Simulation summary

- amorphous Ga-Zn oxide (Ga:Zn = 1:1), O atom (bonded to 1 Ga and 3 Zn at 1.88 to 2.14 Å), defect-free, quenched sample 7: DFT-r2SCAN (remark: such values missed their lab check; a learned potential made the glass; the sign means little, as η is near 1) C_Q(¹⁷O) 1.68 MHz, electric field gradient asymmetry parameter 0.92
- theta-Al2O3 in C2/m, Ga on Al's site next to Hf on Al's site, in its lowest form at each charge: DFT-HSE06 (remark: it may have changed its form; not checked against measurements) formation enthalpy change of the defect in charge state -1 with +2% equibiaxial strain in the (001) plane, Fermi energy at the valence-band edge -538 meV
- SiClF adsorbed on Si-terminated ZrSi2(021) (axes c < a < b): r2SCAN+rVV10//rev-vdW-DF2 (remark: the same calculation in rev-vdW-DF2 missed its lab check) formation energy ΔE_f with respect to gaseous HF, SiH4, HCl and H2 -3.06 eV
- Co(0001) clean surface, reaction WF5* → WF4* + F* (further dissociation; following WF6 → WF5* + F*; the grafted W is bonded to five Co of the surface), 0.84 nm² surface cell: rev-vdW-DF2//r2SCAN+rVV10 (remark: not checked against measurements) reaction energy -0.24 eV, reaction energy to the product, at the best site found -0.34 eV
- perovskite-structured KNbO3, (110) film, biaxial ε_∥ = -2%, SG Amm2, pc axes a ≤ b: DFT (LDA) (remark: not checked against measurements) cell parameter a 3.961 Å, lattice constant b 3.961 Å, c 3.885 Å, volume per f.u. 60.91 Å^3, ⟨B–X–B⟩ angle (B = octahedral cation, X = bridging anion) 172.7 deg, largest absolute difference between a cell angle and 90° 2.2 deg
- reaction Cu(hfac)(vtms)* → Cu(hfac)* + vtms* on Al-terminated θ-CuAl2(001) precovered with 5.5 C2H5 per nm², 1.83 nm² cell, hfac: hexafluoroacetylacetonate, vtms: vinyltrimethylsilane, SiC5H12: optB88-vdW//rev-vdW-DF2 (remark: the same calculation in rev-vdW-DF2 missed its lab check on clean surfaces' barriers; the surface itself rearranges; no saddle was found on the path) E_max of the proposed path vs. gas-phase reactant 0.00 eV
- cubic Y2O3 in Ia-3, Ca on Y's site next to Zr on Y's site, charge -1, spin 1/2, on the Y site with 6 O at a mean 2.28 Å and the Y site with 6 O at a mean 2.28 Å, about C1 symmetry, nucleus: Y with 6 O at 2.27 to 2.33 Å, 3.82 Å from the atom with the most spin: r2SCAN on HSE06 geometries (remark: hardly checked against measurements for such a metal; the orbital term is left out, and may be large; the isotropic part lacks core polarization) isotropic hyperfine constant a of yttrium-89 -16.1 MHz, anisotropic ⁸⁹Y hyperfine parameter b (A∥ = a + 2b) -1.13 MHz
- CoSi2 thermal ALD with alternating CoH(PF3)4 and SiH3N(CH3)2 pulses, CoH(PF3)4 first, on Si-terminated CoSi2(111), doses: 10 Pa for 2 s then 100 Pa for 10 s, with 5 s purges: a mean-field microkinetic model on RPBE//rev-vdW-DF2 (worse than guessing on published processes) (remark: this model missed its lab check; growth from the precursor alone may be false; saturation is unsure, as dense layers rebuild the surface; no growth of CoSi2; that may be false, as this functional puts deposition too far uphill) net GPC (Co, 400 °C) 0.00 atoms/nm², net GPC (Si, 400 °C) 0.00 atoms/nm²
- W(110) surface with a 1/2 ML (2×1) oxygen overlayer in threefold sites, O atom (in ClMoO2; bonded to Mo, and to W of the surface) of reacted MoO2Cl2 (split into ClMoO2 (on W) and Cl (on W)), θ = 0.88 nm⁻²: PBEsol ΔSCF on r2SCAN+rVV10 geometries (remark: not checked against measurements; other products may be lower) O 1s BE shift (after adding the work function of the surface without adsorbates, reference: O attached to Mo in MoO2Cl2 vapor) -2.70 eV
- gaseous TeMe(NiPr2), name: (diisopropylamido)(methyl)tellurium: binary-encounter-Bethe (BEB) theory on G0W0 levels//ωB97X-D3(BJ) (remark: not checked against measurements) electron energy at the peak of the ionisation cross section 68 eV
- adsorbate-free 4H-SiC(11-20) surface, N atom (bonded to 2 C and Si, and to Si of the surface) of intact adsorbed SiMe3(NMe2), θ = 0.93 nm⁻²: HSE06 ΔSCF on r2SCAN+rVV10 geometries (remark: its lab check passed, but had no case like this; at best metastable, as a reacted form is lower) N 1s BE (vs. E_vac of the adsorbate-free surface, one-point calibration to experiment) 405.52 eV
- Mo(CH2CHCHCH2)3* on O-precovered Mo(110), 11.4 O nm⁻², surface cell area 1.75 nm²: optB88-vdW//rev-vdW-DF2 (remark: the same calculation in rev-vdW-DF2 missed its lab check on clean surfaces; an adsorbed state may be short-lived; the layer has a lower arrangement that the search missed; it binds differently on the clean surface) change in adsorption energy relative to the clean surface (positive = weaker binding) 4.02 eV
- Ta2C in No. 164, Cl hopping between interstitial positions, Cl replacing C at rest, the C atom expelled, fastest in-plane direction of (001), under 1 bar of Cl2 gas, ideal dilute solution, no compound phase: RPBE + harmonic transition-state theory on rescaled r2SCAN geometries and vibrations (remark: not checked against measurements; the lowest interstitial has a host atom off its site, which may take a high barrier to reach; in the undisturbed crystal it would dissolve less, bind to vacancies more strongly and perhaps move faster; one saddle of the network is mostly a move of host atoms, with an assumed prefactor; one hop wasn't confirmed by a DFT saddle, so a barrier may be higher; reaching this path from the most stable site may cost more) log10 permeability in atoms/(m·s) at 100 °C -78.3, log10 permeability in atoms/(m·s) at 400 °C -35.8, log10 permeability in atoms/(m·s) at 800 °C -16.1
- an extra Rh atom in amorphous SiO2 of ordinary density, built by bond switching, charge +1, mean over cells: DFT-r2SCAN (remark: the glass is a bond-switching model) Bader net charge q_B of Rh at the top of the migration barrier 0.78 e, net spin moment at the migration saddle point 2 Bohr magnetons, nearest-neighbour distance of Rh at the migration saddle point 2.27 Å, strain energy of the amorphous host at the migration saddle point 0.39 eV
- wurtzite InN, B_In center, q = +1, S = 1/2, B relaxed off-site, no electron-phonon scattering, defect density 1e20 cm⁻³, RTA at 300 K: HSE06 (partly with r2SCAN force constants) + T-matrix and Boltzmann transport (remark: the same calculation in r2SCAN missed its lab check on dopants that give free carriers; the defect's scattering is probably a little low; leaves out scattering by the defect's spin or reorientation; from a small supercell, whose images affect the defect strongly) frequency at which the cumulative κ_L reaches 50% of its total 1.4 THz, MFP below which phonons contribute 50% of the lattice thermal conductivity 480 nm
- bare Ir(111), reaction CoCp2 → Co(C5H5)* + C5H5* (dissociative adsorption), 1.02 nm² cell: r2SCAN+rVV10 (remark: this method missed its lab check on barriers; a higher saddle may lie on the way; the saddle covers only a later part of the step; the saddle covers only part of the step; the saddle may be that of another motion) barrier for the reverse reaction 2.89 eV
- β-Si3N4(0001) with 6.0 NH2 and 6.0 NH per nm², reaction N-H* + HfCl4 → N-HfCl3* + HCl (first ligand exchange), 1.50 nm² cell: r2SCAN+rVV10 ΔE_ZPE of the intrinsic activation barrier (adsorbed state → TS) -0.14 eV, zero-point energy correction to the adsorption energy before reaction 0.05 eV
- Q³ α-cristobalite SiO2(101) surface (4.9 SiOH nm⁻²), band of the bend of OH bonded to Si (mixed with the Si-O stretch of OH bonded to Si; motion of the slab's own bonds; 2 modes per cell) at the reacting site before the step O-H* + SiMe3(OMe) → O-SiMe2(OMe)* + CH4, cell area 1.6 nm²: r2SCAN+rVV10 weight of the assigned motion in the band 59 %
- orthorhombic Ta2Bi2SrO9 in No. 36, Mn_i center: DFT-HSE06 nearest-neighbour distance d_NN of Mn (neighbour: O), charge +7 1.60 Å, nearest-neighbour distance d_NN of Mn (neighbour: O), charge +5 1.65 Å, nearest-neighbour distance d_NN of Mn (neighbour: O), charge +4 1.76 Å, nearest-neighbour distance d_NN of Mn (neighbour: O), charge +3 1.87 Å, nearest-neighbour distance d_NN of Mn (neighbour: O), charge +2 1.86 Å, nearest-neighbour distance d_NN of Mn (neighbour: O), charge +1 1.99 Å
- SiH2CH3* on Si-terminated tetragonal WSi2(112) with W* preadsorbed at 18.5 nm⁻², surface cell area 1.24 nm²: rev-vdW-DF2 (remark: an adsorbed state may be short-lived; the layer is metastable) shortest adsorbate-to-substrate Si–W bond distance 2.53 Å, shortest adsorbate-to-substrate H–W bond distance 1.78 Å, length of the C–H bond in the adsorbed state 1.10 Å, length of the C–Si bond in the adsorbed state 1.89 Å, maximum Si-H bond length within the adsorbate 1.89 Å
- hafnon (HfSiO4), B_Si-Si_Hf, q = -1: DFT-r2SCAN average Bader charge of 2 O atoms 1.1 Å from the defect center -1.53 e, QTAIM charge of a single Si atom 1.2 Å away from the defect centre 3.19 e, average Bader charge of 2 O atoms 2.3 Å from the defect center -1.59 e, average Bader charge of 2 O atoms 2.4 Å from the defect center -1.44 e, QTAIM charge of a single O atom 2.8 Å away from the defect centre -1.55 e, average Bader charge of 2 Si atoms 3.1 Å from the defect center 3.18 e
- Pt2Al3 in P-3m1, N at a vacancy of Pt near Pt on Al's site, replacing one 2d Al atom: DFT-r2SCAN relaxation volume in a 180-site supercell -4.6 Å^3, shortest defect–Al distance 1.89 Å, Bader charge on the N point-defect atom -2.43 e
- the reaction AlBr2Cl* → AlBrCl* + Br* on Al-terminated D023-ZrAl3(110): r2SCAN+rVV10//rev-vdW-DF2 (remark: the same calculation in rev-vdW-DF2 missed its lab check) activation barrier relative to the adsorbed reactant 0.06 eV, E_TS relative to the gas-phase reactant -2.34 eV
- amorphous ternary oxide containing gallium and zinc in a mole ratio of 1 to 2, O atom (bonded to 2 Ga and 1 Zn at 1.85 to 1.99 Å), quenched structure 7, no defects: DFT-r2SCAN (remark: such values missed their lab check; a learned potential made the glass) C_Q(¹⁷O) 5.70 MHz, electric field gradient asymmetry parameter 0.50